Calculated properties

compound; symmetry; case; method; remark; result; expt.
(010) MnP-type IrSi surface; -; d_slab = 4.9 Å; PBEsol; -; N(E) within ~0.2 eV of EF 0.489 states/eV per atom; -
Co3Si; -; film, in (100) orientation,, around 8 angstroms thick, outermost cobalt swapped out for iron; HSE12s; -; "N(E) within ~0.2 eV of EF 0.189 states/eV per atom; spin polarization around the Fermi energy 6.15 %"; -
(110) TiCoNiZn surface; F-43m; d_slab = 4.1 Å; r2SCAN; -; N(E) within ~0.2 eV of EF 0.650 states/eV per atom; -
ScTeSe4; C2/m; 2D sheet, 3L; HSE06+D3(BJ); doubtful: the cells may differ in a second way, such as a distortion that only some of them made, so their differences needn't come from the stated change; N(E) within ~0.2 eV of EF 0.218 states/eV per atom; -
(100) Ti2Ga3 surface; P4/m; d_slab = 9.3 Å; PBEsol; -; N(E) within ~0.2 eV of EF 0.661 states/eV per atom; -
(001) Pd4Au surface; Immm; d_slab = 20.8 Å; r2SCAN; -; N(E) within ~0.2 eV of EF 1.742 states/eV per atom; -
(11-20) Hf2ZnC surface; R-3m; d_slab = 4.9 Å; r2SCAN+D3(BJ); -; N(E) within ~0.2 eV of EF 0.908 states/eV per atom; -
Rb2CrCl4; I4/mmm; -; r2SCAN; -; "N(E) within ~0.2 eV of EF 0.115 states/eV per atom; spin polarization around the Fermi energy 100 %; highest spin moment of any atom 3.648 μ_B"; ordered moment 3.8 μB (K2NiF4 type, for Cr, 4.3 K, neutron scattering)
MoPt; P4/mmm; (101) surface, 4.5 Å film; LDA; doubtful; N(E) within ~0.2 eV of EF 1.216 states/eV per atom; -
Co4AgAl5; P4/mmm; -; LDA; -; N(E) within ~0.2 eV of EF 0.504 states/eV per atom; -
(101) ScZr4In5 surface; P4/mmm; d_slab = 9.3 Å; r2SCAN+D3(BJ); -; N(E) within ~0.2 eV of EF 0.781 states/eV per atom; -
Ti2V2Ir; I4/mmm; (101) surface, 11.9 Å film; BLYP; -; N(E) within ~0.2 eV of EF 1.001 states/eV per atom; -